Task: estimate the rVV10 result for Ga4Se3S (space group P63mc) (+2.4% biaxial strain in the (0001) plane, other dimensions held).
Answer: elastic strain energy 9.504 meV atom⁻¹ and average in-plane normal stress (+ tensile, − compressive) 2.404 GPa

Task: estimate the PET-MAD-S 1.6 (machine-learned potential) result for PdSnF6 (space group R-3, No. 148) (+1.5% biaxial strain parallel to (0001)).
Answer: elastic strain energy 0.513 meV atom⁻¹ and average in-plane normal stress (+ tensile, − compressive) 0.360 GPa

Task: estimate the PET-MAD-S 1.6 (machine-learned potential) result for Mg3Cu2In (space group P4/mmm, No. 123) (+0.75% biaxial strain parallel to (001)).
Answer: elastic strain energy 0.362 meV atom⁻¹ and average in-plane normal stress (+ tensile, − compressive) 0.434 GPa

Q: What does rVV10 give for bismuthinite (bismuth(III) sulfide) (-0.8% [001] uniaxial strain)?
A: The elastic strain energy is 0.268 meV atom⁻¹ and the longitudinal stress in uniaxial tension (+) or compression (−) is -0.415 GPa.

Q: What does PET-MAD-S 1.6 (machine-learned potential) give for θ-Al2O3 (space group C2/m) (+2% biaxial strain in the (001) plane)?
A: The elastic strain energy is 9.514 meV atom⁻¹ and the average in-plane normal stress (+ tensile, − compressive) is 7.965 GPa.

Task: estimate the MEAM (force field) result for AlN (space group F-43m) (+1.5% uniaxial strain along [111]).
Answer: elastic strain energy 1.893 meV atom⁻¹ and longitudinal stress in uniaxial tension (+) or compression (−) 3.933 GPa

Q: What does SevenNet-l3i5 (machine-learned potential) give for pyrite-type zinc peroxide (-3% biaxial strain parallel to (001))?
A: The elastic strain energy is 12.69 meV atom⁻¹ and the average in-plane normal stress (+ tensile, − compressive) is -7.022 GPa.

Task: estimate the MACE-MPA-0 (machine-learned potential) result for In2Ga2S5Se (space group C2) (-4.5% uniaxial strain along [100]).
Answer: elastic strain energy 9.240 meV atom⁻¹ and longitudinal stress in uniaxial tension (+) or compression (−) -3.142 GPa

Q: What does PET-OMat-S+D3(BJ) (machine-learned potential) give for Ga3AlN2P2 (space group Cm, No. 8) (-0.75% [010] uniaxial strain)?
A: The elastic strain energy is 0.537 meV atom⁻¹ and the longitudinal stress in uniaxial tension (+) or compression (−) is -1.432 GPa.

Q: What does PET-OMAD-S (machine-learned potential) give for Ruddlesden-Popper Ba2SnO4 (space group I4/mmm) (+1% uniaxial strain along [001])?
A: The elastic strain energy is 0.731 meV atom⁻¹ and the longitudinal stress in uniaxial tension (+) or compression (−) is 1.450 GPa.

Task: estimate the LDA result for titanite-type CaGe2O5 (space group C2/c, No. 15) (under uniaxial strain of -3% in the [010] direction, other dimensions fixed).
Answer: elastic strain energy 10.20 meV atom⁻¹ and longitudinal stress in uniaxial tension (+) or compression (−) -10.13 GPa

Task: estimate the rVV10 result for HfSn3SSe7 (space group P3m1, No. 156) (+2.4% biaxial strain parallel to (0001)).
Answer: elastic strain energy 9.793 meV atom⁻¹ and average in-plane normal stress (+ tensile, − compressive) 2.381 GPa

Q: What does r2SCAN+D3(BJ) give for Cu2ZnSiSSe3 (space group Cm, No. 8) ((001) plane strained biaxially by +1.6%, remaining dimensions unchanged)?
A: The elastic strain energy is 5.280 meV atom⁻¹ and the average in-plane normal stress (+ tensile, − compressive) is 2.566 GPa.

Q: What does Tersoff (force field) give for GeSi7 (space group I-42m, No. 121) (+2% biaxial strain parallel to (001))?
A: The elastic strain energy is 7.031 meV atom⁻¹ and the average in-plane normal stress (+ tensile, − compressive) is 2.729 GPa.

Task: estimate the PBEsol result for Y2TeSeF2 (space group C2/m, No. 12) (+0.5% biaxial strain parallel to (010)).
Answer: elastic strain energy 0.458 meV atom⁻¹ and average in-plane normal stress (+ tensile, − compressive) 0.656 GPa

Q: What does r2SCAN-L give for SrOs2O6 (space group P-31m, No. 162) (+1% biaxial strain parallel to (0001))?
A: The elastic strain energy is 1.959 meV atom⁻¹ and the average in-plane normal stress (+ tensile, − compressive) is 2.658 GPa.

Task: estimate the PET-OMat-S (machine-learned potential) result for Rb4KH5 (space group R-3m, No. 166) ((0001) plane strained biaxially by -3%, remaining dimensions unchanged).
Answer: elastic strain energy 4.593 meV atom⁻¹ and average in-plane normal stress (+ tensile, − compressive) -0.982 GPa

Q: What does PBEsol give for BaCO3 (barium carbonate) (space group R3m, No. 160) (-0.5% biaxial strain parallel to (0001))?
A: The elastic strain energy is 0.251 meV atom⁻¹ and the average in-plane normal stress (+ tensile, − compressive) is -0.516 GPa.

Q: What does MACE-MPA-0 (machine-learned potential) give for Cu4SSeTe2 (space group P3m1, No. 156) (+1% biaxial strain parallel to (10-10))?
A: The elastic strain energy is 0.780 meV atom⁻¹ and the average in-plane normal stress (+ tensile, − compressive) is 0.561 GPa.

Task: estimate the MACE-MPA-0 (machine-learned potential) result for ZnInAsSe (space group R3m, No. 160) (-1% biaxial strain parallel to (0001)).
Answer: elastic strain energy 1.830 meV atom⁻¹ and average in-plane normal stress (+ tensile, − compressive) -1.105 GPa

Task: estimate the r2SCAN+D3(BJ) result for Ga7AlS8 (space group P3m1, No. 156) (+0.5% [11-20] uniaxial strain).
Answer: elastic strain energy 0.189 meV atom⁻¹ and longitudinal stress in uniaxial tension (+) or compression (−) 0.560 GPa

Task: estimate the PET-OMAD-S (machine-learned potential) result for KYS2 (space group R-3m) (+2% biaxial strain in the (11-20) plane).
Answer: elastic strain energy 5.733 meV atom⁻¹ and average in-plane normal stress (+ tensile, − compressive) 1.789 GPa

Task: estimate the PBEsol result for hexagonal WSi2 (space group P6222) (-0.8% uniaxial strain along [11-20]).
Answer: elastic strain energy 1.095 meV atom⁻¹ and longitudinal stress in uniaxial tension (+) or compression (−) -3.312 GPa

Task: estimate the r²SCAN result for Au2ZnSiS4 (space group Pmn2_1, No. 31) (-3.6% biaxial strain parallel to (001)).
Answer: elastic strain energy 9.408 meV atom⁻¹ and average in-plane normal stress (+ tensile, − compressive) -2.128 GPa